Calculated properties

rev-vdW-DF2 predicts that CH3CHCHCH2 adsorbed on Ir(211) has a minimum adsorbate–surface C–Ir distance of 2.10 angstrom and a maximum C–C bond distance in the adsorbate of 1.51 angstrom.